- tetragonal Mg2WRh3 intermetallic [P4/mmm]: SOGGA V/N 14.5 Å³/atom
- ilmenite-type ZnTiO3 [R-3], under uniaxial strain of +0.75% in the [0001] direction: GGA-PBEsol elastic strain energy 0.371 meV/atom, uniaxial stress (+ tensile, − compressive) 1.555 GPa